Computed values

A surface Y atom (bonded to 5 O; 0.8 Å below the surface's top heavy atom; one of 12 alike) of bare bixbyite Y2O3(111) was studied in HSE06 ΔSCF on r²SCAN+rVV10 geometries (remark: its lab check passed, but had no case like this; less sure for a transition metal in a compound), where its core-level Y 3d5/2 binding-energy shift (relative to the substrate's own line) equals 0.05 eV.